First-principles data

SevenNet-0 (machine-learned potential) predicts that Ir2RhSn4 (No. 1) has a ΔE_mix vs. C2/m Rh3Sn4 and C2/m Ir3Sn4 of -3.341 meV atom⁻¹.